First-principles data

Compound & Symmetry & Case & Theory & Remark & Result \\
\hline
the gas-phase dissociative ionization e⁻ + AsH2(NiPr2) → AsH2 + NiPr2⁺ (rearranged) + 2 e⁻ & - & - & CCSD(T)//ωB97X-D3(BJ) & not checked against measurements & thermodynamic threshold (T = 0 K) 6.86 eV \\
CH3CH(CH3)NC(CH2)NC(CH3)CH3 on η2-CuAl(001) with mixed Al/Cu termination (cell axes ordered b < c < a) & - & - & optB88-vdW//rev-vdW-DF2 & the same calculation in rev-vdW-DF2 missed its lab check & ΔE_form with CH4, NH3 and H2 gases as the energy reference 5.57 eV \\
the reaction WO2Cl2* → WO2Cl* + Cl* on Si-terminated tetragonal WSi2(112) precovered with 18.5 W per nm² & - & 1.24 nm² cell & RPBE//rev-vdW-DF2 & the surface itself rearranges; the layer is metastable; the clean surface's value is doubtful & ΔE_TS relative to the clean surface (gas-phase reference for both) -5.08 eV \\
bare Ru(0001) surface & - & C atom (in C14H18Ru; bonded to H and 2 C, and to Ru of the surface; C-C 1.43 to 1.47 Å, C-surface Ru 2.19 Å) of reacted Ru(EtCp)2 (rearranged), at a coverage of 0.99/nm² & r2SCAN ΔSCF on r2SCAN+rVV10 geometries & not checked against measurements; other products may be lower & core-level C 1s binding-energy shift (relative to C bonded to H, 2 C and Ru in gaseous Ru(EtCp)2, the lower in binding energy of 2 such, after adding the adsorbate-free surface's work function) -1.02 eV; initial-state part of the C 1s shift (relative to C bonded to H, 2 C and Ru in gaseous Ru(EtCp)2, the lower in binding energy of 2 such, after adding the adsorbate-free surface's work function) 1.27 eV; final-state (screening) part of the C 1s shift (relative to C bonded to H, 2 C and Ru in gaseous Ru(EtCp)2, the lower in binding energy of 2 such, after adding the adsorbate-free surface's work function) -2.29 eV \\
GaP (gallium phosphide) & - & complex formed by substitutional Si on the Ga site and substitutional O on the P site, charge +1, spin 1/2, about Cs symmetry, nucleus: Ga with 4 P at 2.36 to 2.38 Å, 3.8 Å from the atom with the most spin, mean of 2 alike & PBEsol on HSE06 geometries & this charge is never the stable one; the isotropic part lacks core polarization & ⁶⁹Ga isotropic hyperfine coupling 44.8 MHz; b(⁶⁹Ga) (axial hf term, A∥ = a + 2b) 2.66 MHz \\
nonpolar orthorhombic Pbcn HfO2 co-doped with 6.25% Al on the cation sublattice and 3.12% H on the anion sublattice & - & fully relaxed Hf30Al2O62H2 supercell, one special quasi-random structure & r2SCAN+rVV10 & - & effective coordination number of H 2.5; average bond distance of H to its bonded neighbors 2.166 Å \\
Bi_3 adsorbed on pristine β-Mo2N(001) & - & putative global minimum, unreacted with the surface & r2SCAN+rVV10 & this method missed its lab check; the slab's magnetism may be an artefact & −E_form per atom of the adsorbed cluster, relative to isolated adatoms (positive = stable) -0.48 eV; single-atom removal energy, referenced to an isolated adatom on the surface -0.04 eV; average energy per atom needed to remove all atoms of the cluster from the surface to vacuum as free atoms 3.71 eV \\
cubic BAs & F-43m, #216 & substitutional Sn on the B site, lowest formation energy configuration for each q & HSE & a charge isn't stable at this strain; not checked against measurements & (+1/0) charge transition level above the VBM at -1.5% hydrostatic volume change 1.842 eV; (+1/0) charge transition level above the VBM at +1.5% hydrostatic volume change 1.867 eV; ε(+1/0) − E_VBM at -2% biaxial (001) strain 1.663 eV; ε(+1/0) − E_VBM at +2% biaxial (001) strain 1.593 eV; (+1/0) charge transition level above the VBM at -1% strain under uniaxial stress along [110] 1.764 eV; (+1/0) charge transition level above the VBM at +1% strain under uniaxial stress along [110] 1.777 eV \\